DFT results

At the DFT-r2SCAN level, BaGe6N8 (Imm2) shows an electronic permittivity of 5.12, an ionic permittivity of 8.34, a refractive index of 2.26, a birefringence of 0.065, a reflectance below the gap of 0.150 and an electronic polarisability of 28.7 Å³ per formula unit.